DFT results

Crystal	Case	Method	Remark	Result
Si(100)-(2×1) with the dangling bond of every dimer atom saturated by one H	C atom (in C4H10AlO; bonded to 3 H and C; one of 2 alike) of the adsorbed product of the step Si-H* + AlMe2(OiPr) → Si-AlMe(OiPr)* + CH4, θ = 0.85 nm⁻²	r²SCAN on r²SCAN+rVV10 geometries	the product may have lower forms	ground-state Bader charge of C -0.01 e; final-state Bader charge of C, including the core-hole charge -1.11 e; screening electrons gained by the adsorbate with the core hole (Bader count, which overstates charge transfer) 0.11; spread of the C 1s initial-state shifts across like atoms (highest minus lowest) 0.05 eV
Co_ad on free-standing ML phosphorene	-	HSE06	the same atoms are lower as another defect; such values missed their lab check	transition level ε(0/+) measured from the VBM 0.89 eV; transition level ε(0/+) measured down from the CBM 0.71 eV; defect level ε(+1/0) with respect to the vacuum level -4.57 eV; transition level ε(−/0) measured from the VBM 1.62 eV; transition level ε(−/0) measured down from the CBM -0.02 eV; defect level ε(0/-1) with respect to the vacuum level -3.84 eV
W-site Au in amorphous WN	mean across local environments, one per site	r2SCAN	not checked against measurements; a learned potential made the glass; some hops differ from the host atom's; only 1 site gave a value; sites were chosen for an easy hop of the host's atom	vacancy-mechanism activation energy referenced to W self-diffusion, ΔE_m − E_b with E_b positive for attraction -0.83 eV
Σ73 (1 1 12)[1-10] symmetric tilt grain boundary in bcc W	-	r2SCAN	this method missed its lab check; may depend on the cell's size	grain boundary energy 2.131 J/m^2; volume expansion per unit grain boundary area 0.22 angstrom
free-standing (101) slab of tetragonal (P42/nmc) HfO2 with 8 cation layers	indexing cell: 3.6 × 3.6 × 5.2 Å, surface substitution: O → 2 F, count on each face: 4 per 45 Å² cell	PBEsol on r²SCAN+rVV10 geometries	not checked against measurements; it may have no barrier to the lower form; only metastable	E_surf (mean of both faces, relative to the crystal and free HF and H2O at 0 K) -0.78 J/m^2; energy with respect to the bulk monoclinic (P21/c) phase and isolated HF and H2O molecules at 0 K -1.8 meV per cation; reaction energy relative to the bare film per O replaced by 2 F, consuming HF and releasing H2O (negative if favorable) -1.412 eV; absolute electrostatic potential energy difference between the vacuum regions on either side of the slab 0.14 eV
surface reaction CH3C(O)2CHC(CH3)O(ads) → acac(ads) + O(ads) on Mo(110)	acac: acetylacetonate	harmonic transition-state theory on RPBE//rev-vdW-DF2	-	log10 of the rate constant of the forward reaction in s⁻¹ at 200 °C 12.8; log10 of the rate constant of the forward reaction in s⁻¹ at 300 °C 12.9; log10 of the rate constant of the forward reaction in s⁻¹ at 400 °C 12.9; lg(k_rev/s⁻¹) at 300 °C, site-normalised, unit coverages -0.6
TiN(111)/a-HfO2/TiN(111) MIM structure with 5.2 added oxygen atoms per nm²	N atom (bonded to 6 Ti at 2.03 to 2.14 Å; 1.1 Å into the electrode from the electrode's outer plane) in a stack	r²SCAN ΔSCF	atoms' shifts narrowly missed their lab check; one small model of the interface; the stack has a lower, rebuilt form	XPS binding energy of N 1s with respect to the Fermi level, calibrated to a single experimental line 397.70 eV; ΔE_B(N 1s) relative to the mean line inside the electrode 0.63 eV
Ru(dmpd) adsorbed on Ru(0001)	dmpd: 2,4-dimethylpentadienyl	rev-vdW-DF2	-	q_Bader(ads) -0.24 e; adsorption-induced work function change at a coverage of one adsorbate per 1.02 nm² -1.15 eV; highest harmonic vibrational frequency of the adsorbate 3117 cm^-1